| Crystal | Space group | Functional | Remark | E_mix (ref. Li₂O and Ag₂O, both Fm-3m) [meV/atom] |
|---|---|---|---|---|
| LiAg₃O₂ | #224 | MACE-MPA-0 (machine-learned potential) | doubtful: the cell and its end members may not have kept one structure | 111.1 |